First-principles data

Crystal & Space group & Case & Theory & Remark & Result \\
\hline
Rb$_{2}$NaAsBr$_{2}$Cl$_{4}$ & I4/mmm & - & r2SCAN meta-GGA & - & lowest zone-center optical phonon frequency (negative if imaginary) -47.42 cm-1; direction-averaged optical dielectric constant 3.216; direction-averaged n(0) 1.793; refractive index difference n$_{e}$ − n$_{o}$ 0.087 \\
YZrB$_{4}$ & Immm & - & SevenNet-0 (machine-learned potential) & - & lowest zone-center optical phonon frequency (negative if imaginary) 165.2 cm-1 \\
YScCS & P-3m1 & - & GGA-PBEsol & - & lowest zone-center optical phonon frequency (negative if imaginary) 83.65 cm-1 \\
CaCdGe & P4/nmm & constrained to the CaMgGe lattice & GGA-PBEsol & - & lowest zone-center optical phonon frequency (negative if imaginary) 84.24 cm-1 \\
Li$_{2}$TeF$_{6}$ & P$\bar{3}$1m & - & DFT-LDA & - & lowest zone-center optical phonon frequency (negative if imaginary) 64.05 cm-1 \\
L12 Mn3Pt & Pm-3m & -1.2% uniaxial strain along [110] & GGA-PBEsol & doubtful & lowest zone-center optical phonon frequency (negative if imaginary) 126.5 cm-1 \\
Ti2ZnAl3 & R-3m & - & HISS & - & lowest zone-center optical phonon frequency (negative if imaginary) 101.8 cm-1 \\
RuO4 & C2/c & - & rev-vdW-DF2 & - & lowest zone-center optical phonon frequency (negative if imaginary) -37.21 cm-1 \\
WNi & Pmma & - & vdW-DF2 & - & lowest zone-center optical phonon frequency (negative if imaginary) 49.85 cm-1 \\
ordered Na$_{0.5}$Li$_{0.5}$VS$_{2}$ & P$\bar{3}$m1 & constrained to the NaLiTa$_{2}$S$_{4}$ lattice & GGA-PBEsol & - & lowest zone-center optical phonon frequency (negative if imaginary) 55.78 cm-1 \\
PtCu$_{3}$Ag$_{2}$ & P$\bar{3}$m1 & constrained to the NiCu$_{3}$Ag$_{2}$ lattice & GGA-PBEsol & - & lowest zone-center optical phonon frequency (negative if imaginary) 48.98 cm-1 \\
Ca$_{2}$CdZn$_{2}$Te$_{5}$ & I$\bar{4}$m2 & - & HSE06 hybrid DFT & - & lowest zone-center optical phonon frequency (negative if imaginary) 12.91 cm-1 \\
Sn$_{3}$S$_{2}$Se$_{4}$ & P3m1 & +1% axial strain in the [0001] direction & r²SCAN+D3(BJ) & - & lowest zone-center optical phonon frequency (negative if imaginary) 18.34 cm-1 \\
CsMgN$_{3}$O$_{6}$ & R3 & - & HSE06 hybrid DFT & - & lowest zone-center optical phonon frequency (negative if imaginary) 78.78 cm-1 \\
lead(IV) sulfide & I4/mcm & constrained to the PbSe$_{2}$ lattice & N12 & - & lowest zone-center optical phonon frequency (negative if imaginary) -59.31 cm-1 \\
gamma-germanium nitride & Fd$\bar{3}$m & +2% [001] uniaxial strain, lateral dimensions fixed & PET-OMAD-S (machine-learned potential) & - & lowest zone-center optical phonon frequency (negative if imaginary) 141.1 cm-1 \\